Computed values

1. GaBiO4 (Cmmm), (010) surface, 10.1 Å film: v2-sregTM electron affinity 7.36 eV
2. trigonal YAuIn (P31m), neutral Y_In defect, 27 atoms per supercell, pure elements as reference: DFT (PBEsol) formation energy 0.59 eV
3. orthorhombic Ba6Mg2In (Fmmm): BLYP calculated band gap 0.00 eV
4. orthorhombic HgS (mercury(II) sulfide) (Pmmn), (100) face, 4.2 Å thick layer: r2SCAN meta-GGA surface energy 0.17 J/m2
5. (10-10)-oriented hexagonal MnFeAs surface (P-62m), 21.4 Å thick layer: r2SCAN+rVV10 work function 4.30 eV
6. (11-20)-oriented rhombohedral VB3 surface (R-3m), 4.4 Å thick layer: HSE06 hybrid DFT (remark: doubtful: it includes the strain energy of another functional's geometry) surface energy 3.36 J/m2
7. Cs5Nb2S4Br9 (Immm), neutral Nb vacancy, 40-atom cell: DD-r2SCANH calculated widest gap near the Fermi level 2.920 eV, calculated gap between filled and empty levels 2.920 eV, net spin moment of the cell 1 μB, largest spin moment on one atom 0.366 μB
8. rhombohedral HfTa2Nb2C5 (R-3m), neutral Vac_Hf defect, 40-atom simulation cell: OFR2 density of states within about 0.4 eV of the Fermi level 0.319 states/eV per atom